Calculated properties

According to r2SCAN+rVV10, the reaction Co(C5H5)* + H2 → CoH* + CpH on a-HfO2/O-Co(C5H5)* with 6.7 OH nm⁻², formed via O-H* + CoCp2 → O-Co(C5H5)* + CpH (1.19 nm² cell) (remark: not checked against measurements; one patch of a glass that a learned potential made; the precursor's own reaction is doubtful; the reference surface relaxed to a lower form) has an energy change of reaction from isolated reactants to adsorbed products of 0.52 eV, a reaction energy from the separated reactants to the separated products of 1.97 eV and a ΔE_des (gaseous product) of 1.45 eV.
At the RPBE//r2SCAN+rVV10 level, the reaction 2 CH3SO3* → C2H6SO3* + SO3* at a full inhibitor layer of methanesulfonic acid (bound by MeSO3H → CH3SO3* + ½ H2; 5.6 per nm²) on bare TiN(100) (1.78 nm² cell) (remark: r2SCAN+rVV10 missed its lab check on layers' densities and losses; other bonds change too; the products may lie far above their lowest places) shows an energy change of reaction, with the products still adsorbed of 1.99 eV.
According to ωB97M-V//r2SCAN+rVV10, the reaction C4H7O2* + H2O → nPrCOOH + OH* at a full inhibitor layer of butanoic acid (bound by nPrCOOH + OH* → C4H7O2* + H2O; 3.4 per nm²) on amorphous SiO2 with 4.1 OH per nm² (1.45 nm² cell) (remark: r2SCAN+rVV10 missed its lab check on layers' densities and losses; a higher saddle may lie on the way; one patch of a glass that a learned potential made; the slab has a lower form) has a transition-state energy relative to the adsorbed state of 0.92 eV and an apparent barrier (transition state vs. separated reactants) of 0.41 eV.
At the transition-state theory on optB88-vdW//r2SCAN+rVV10 level, the reaction NiCp2 → C10H9Ni* + H* (by C-H scission; NiCp2 = bis(cyclopentadienyl)nickel) at a full inhibitor layer of (dimethylamino)trimethylsilane (bound by SiMe3(NMe2) → SiC5H14N* + ½ H2; 1.9 per nm²) on bare Ru(0001) (1.57 nm² cell, gas at 10 Pa) (remark: not checked against measurements; from a constrained structure, not a true saddle; the inhibitors move aside, over an unknown barrier; the top may be a constrained point on the way into the layer; with estimated vibrations) shows an E_a(from adsorbed state, 250 °C) in the Arrhenius rate law of 0.57 eV, a log k (base 10, k in s⁻¹) for the surface reaction from the adsorbed state at 250 °C of 6.6, a common logarithm of the rate coefficient for the reverse process (per second) at 250 °C of 3.0 and a log10 of the reaction probability per surface collision at 250 °C of -5.3.